| Compound | Space group | Functional | Calculated smallest vertical gap relative to the band gap Eg, both from DD-RSH-CAM [eV] |
|---|---|---|---|
| rhombohedral CaHfO₃ | R-3, #148 | DD-RSH-CAM with spin-orbit coupling | 0.07 |